mBEEF gives ordered Ba0.25Ca0.75Al2 (R3m) an average DOS within approximately ±0.4 eV of the Fermi level of 0.485 states/eV per atom.
r²SCAN+rVV10 predicts that Co-site Fe (site 1 of 2) in Co3Ru3Ta2 (Pmm2) (1/12 substitution) (remark: doubtful: the cells may be in different spin or electronic states, so their differences needn't come from the stated change) has an average DOS within approximately ±0.4 eV of the Fermi level of 0.840 states/eV per atom and a cell spin magnetic moment of 19.99 Bohr magnetons.
OFR2 predicts that kesterite-type ZnCu2GeSe4 (remark: doubtful: it includes the strain energy of another functional's geometry) has a ΔEf of -0.4 eV atom⁻¹.
GGA-PBEsol gives the NiIr4Ru4(001) surface (I4/mmm) (d_slab = 5.6 Å) an average DOS within approximately ±0.2 eV of the Fermi level of 1.293 states/eV per atom.
PBEsol+DMFT predicts that Sn-site Mn in chalcopyrite SnZnAs2 (1/10 substitution) has a largest lasting magnetic moment of any d shell in the paramagnetic regime of 3.877 Bohr magnetons and a maximum equal-time d-shell moment of 4.047 Bohr magnetons.
PBEsol+DMFT predicts that Co-site Pd in GaCoMn2 (F-43m) (1/8 substitution) has a largest lasting magnetic moment of any d shell in the paramagnetic regime of 3.380 Bohr magnetons and a maximum equal-time d-shell moment of 3.579 Bohr magnetons.
r²SCAN predicts that O-site As in NiO (R-3m) (1/14 substitution) has a cell spin magnetic moment of 1 Bohr magnetons and a largest atomic spin magnetic moment of 1.565 Bohr magnetons.
GGA-PBEsol gives GaZn3Y4 (R-3m) an average DOS within approximately ±0.4 eV of the Fermi level of 0.821 states/eV per atom.
r²SCAN gives Mn5Te6 (R-3) (remark: doubtful: it relaxed to a cell whose proportions differ from the given one's by over 8%) a theoretical band gap of 0.0 eV.
r²SCAN predicts that the (110) surface of YZn2Ge2 (Cmcm) (7.8 Å film) has a nearest-neighbor distance averaged over all atoms of 2.627 Å, a height difference between the highest and lowest nuclei in the film of 7.301 Å and a separation of the closest pair of atoms of 2.486 Å.
GGA-PBEsol predicts that NiIr4 (I4/m) has an average DOS within approximately ±0.2 eV of the Fermi level of 1.233 states/eV per atom, an isotropic shear modulus μ (Hill approximation) of 191.8 GPa, an aggregate Young's modulus Y (VRH) of 487.8 GPa, an elastic modulus C11 of 569.9 GPa, an elastic modulus C12 of 243.2 GPa and an elastic modulus C13 of 259.8 GPa.
MS-PBEl gives the PtRu(11-20) surface (R-3m) (d_slab = 6.8 Å) an average DOS within approximately ±0.2 eV of the Fermi level of 1.601 states/eV per atom.